Calculated properties

rev-vdW-DF2 predicts that an ordered monolayer of the carboxylic acid C19H38O2 (R-COOH → RCOO* + H*, R = octadecyl, H* on a surface anion) on pristine (-111) facet of monoclinic-phase HfO2 (coverage 4.58 molecules nm⁻², 2 per surface cell) (remark: not checked against measurements) has a monolayer formation energy per molecule from the uncoated substrate and the vapor (negative values favorable) of -3.48 eV and an areal reaction energy ΔE/A (uncoated surface and gas as reference, ΔE < 0 favorable) of -15.9 eV/nm².
HSE06 predicts that interstitial N complexed with Ga-site B in GaN (charge 0, spin 1/2, about Cs symmetry, nucleus: Ga with 5 N at 1.98 to 2.17 Å, 2.17 Å from the atom with the most spin) has an e²qQ/h for ⁶⁹Ga of 8.32 MHz, a η of 0.35, a spin density integrated over the atom's Voronoi cell of -0.002 electrons, a spin-up minus spin-down s occupation in the atom's PAW sphere of -0.001 electrons and a N_p↑ − N_p↓ in the atom's PAW sphere of -0.003 electrons.
r2SCAN gives an O atom (bonded to 4 In; 3.66 Å from the defect) at an O vacancy holding one H (charge +1; as H on metal; the missing O was bonded to 3 In; nearest metals In at 2.3 Å, In at 2.7 Å, In at 2.8 Å, In at 2.8 Å and In at 3.6 Å) in amorphous In2O3 (remark: not checked against measurements; a learned potential made the glass; without the cell's charged background, about 0.2 eV higher per unit of positive charge; with the core hole its sign may differ) a ΔE_B(O 1s, initial state) with respect to the pristine-film O average of 0.16 eV and an O 1s binding energy shift without final-state effects, relative to the same atom in the absence of the defect of 0.16 eV.
r²SCAN+rVV10 gives the etch step (*C)3Si(OH) + HF(g) → (*C)2SiF(OH) + *CH (HF breaking the Si-C back bond) on 4H-SiC(0001) with one OH bonded to every surface silicon atom (simulation cell of 0.98 nm²) (remark: on the hexagonally stacked one of this polytype's two terraces) a Si-F distance at the transition state (a bond that the reaction forms) of 1.83 Å, a C-H distance at the transition state (a bond that the reaction forms) of 1.37 Å, a scissile F–H bond length in the transition structure of 1.14 angstrom, a scissile Si–C bond length in the transition structure of 2.21 angstrom and a lower-bound value of the transition structure's imaginary frequency of 812 cm^-1.
r2SCAN predicts that Ge_W at the unstable stacking fault along the 1/2[11-1] slip path on (112) in W (space group Im-3m) has a Bader charge of Ge at the site nearest the fault plane of -0.51 e, a d_min(Ge–X) at the site nearest the fault plane, X = any neighboring atom of 2.668 angstrom, a germanium Bader net charge away from the fault (bulk-like site) of -0.43 e, a nearest-neighbor distance of Ge far from the fault of 2.762 angstrom and a relaxation volume at a bulk-like site far from the fault plane of -1.5 Å3.
ωB97M-V/SMD//B3LYP-D4 with no outer waters predicts that the complexation equilibrium [Co(H2O)6]²⁺ + C2H2N3⁻ ⇌ [Co(C2H2N3)(H2O)5]⁺ + H2O in water (ligand, in any protonation state: 1,2,4-triazole) (remark: this method missed its lab check; the method's mean absolute error on like measurements is 8.1 log units) has a log10 of the association constant at 25 °C of 9.3 and a standard reaction free energy ΔG° at 25 °C of -52.8 kJ mol⁻¹.
r²SCAN+rVV10 predicts that the reaction Ta-O + HF → Ta-F + H-O of one molecule with one Ta-O bond in amorphous-phase Ta2O5 (at a single typical bond 1.84 Å long, where the attacked tantalum has 6 Ta–O bonds and the leaving oxygen has 2 O–Ta bonds 145° apart, ahead of the molecule's arrival) (remark: a learned potential made the glass) has a net Bader charge of the tantalum atom under attack of 2.94 e and a Bader effective charge of the departing O atom of -1.14 e.
r²SCAN+rVV10//rev-vdW-DF2 gives the elementary step Co(CH2CHCH2)(CO)* → Co(CO)* + CH2CHCH2* on CoSi(100) with mixed Co/Si termination (remark: the same calculation in rev-vdW-DF2 missed its lab check; the saddle has no imaginary mode on a rigid slab; the energy of spin polarization is rev-vdW-DF2's; may be too high, as its change with spin is borrowed; the slab's lower magnetic state isn't used) an energy barrier for the surface reaction from the adsorbed initial state of 1.19 eV.
HSE06 ΔSCF on r²SCAN+rVV10 geometries gives an O atom (in O3Ru; bonded to Ru, and to Si of the surface; accepting an H bond from O) of reacted RuO4 (split into O2Ru (on Si) and 2 × O (on Si)) on (2×1)-reconstructed Si(100) surface with one Si–OH and one Si–H per dimer, all Si–OH on the same side of the row (0.85 nm⁻² coverage) (remark: its lab check passed, but had no case like this; other products may be lower; less sure, as electrons probably drifted into a level that the hole pulls down) a BE(O 1s) relative to E_vac of the surface prior to adsorption (single-line experimental calibration) of 534.27 eV.
scalar-relativistic r²SCAN gives a free pair of neutral vanadium and cadmium atoms (pair potential normalized to the Coulomb repulsion of the bare nuclei, lowest electronic state obtained) (remark: not checked against measurements; r2SCAN's free V atom has a configuration that isn't the lowest in CCSD(T)) an interatomic screening function at 1.6 Å separation of 0.00127, an interatomic screening function at 1.8 Å separation of 0.000647, an interatomic screening function at 2 Å separation of 0.000307, an interatomic screening function at 2.2 Å separation of 0.000105, an interatomic screening function at 2.4 Å separation of -7.65e-06 and an interatomic screening function at 2.6 Å separation of -6.18e-05.
optB88-vdW//r²SCAN+rVV10 gives the reaction Ru(C6H6)(chd) → Ru(C6H6)* + chd (Ru(C6H6)(chd) = (benzene)(1,3-cyclohexadiene)ruthenium) at a full inhibitor layer of bis(dimethylamino)dimethylsilane (bound by SiMe2(NMe2)2 + H* → SiC4H12N* + C2H7N; 2.1 per nm²) on amorphous SiO2 with 4.1 OH/nm² (A = 1.45 nm² per cell) (remark: not checked against measurements; includes a rearrangement of the surface; one patch of a glass that a learned potential made; the slab has a lower form) an E(separated products) − E(separated reactants) of 3.33 eV.
rev-vdW-DF2 predicts that the reaction Al(Cp)* → Al* + (Cp)* on Al-terminated γ-TiAl(110) (remark: this method missed its lab check) has an energy barrier for the surface reaction from the adsorbed initial state of 1.02 eV and a transition-state energy referenced to the vapour-phase reactant of -1.00 eV.